| formula | case | theory | remark | quadrupole coupling constant C_Q of ¹¹⁵In [MHz] |
|---|---|---|---|---|
| InGaZnO₄ (amorphous, low density, 5.53 g/cm³) | In atom (bonded to 6 O at 2.09 to 2.43 Å), quenched sample no. 4, free of defects | HSE06 on r²SCAN geometries | such values missed their lab check, which had only other elements; a learned potential made the glass | 234 |